ZnInGaO₄ (indium gallium zinc oxide) (No. 160), Na_In, charge-neutral defect, ordered configuration, averaged over crystal directions / HSE06 (partly with r²SCAN force constants) + T-matrix and Boltzmann transport (remark: the same calculation in r2SCAN missed its lab check; the real, disordered material conducts heat much less well) / concentration of defects at which the phonon thermal conductivity at 300 K falls by 10%: 1.8e+19 per cm³ / concentration of defects at which the phonon thermal conductivity at 300 K falls by 50%: 3e+20 per cm³
rutile SnO2 (P42/mnm), Se on O's site, neutral, Se relaxed off the site, averaged over directions / HSE06 (partly with r²SCAN force constants) + T-matrix and Boltzmann transport (remark: the same calculation in r2SCAN missed its lab check) / concentration of defects at which the phonon thermal conductivity at 300 K falls by 10%: 1.9e+19 per cm³ / concentration of defects at which the phonon thermal conductivity at 300 K falls by 50%: 2.9e+20 per cm³